Crystal  Symmetry  System  Theory  Net moment [μB/atom]
Mn2RhSe4  C2/m  magnetic moments in a 120° spiral  AM05  0.00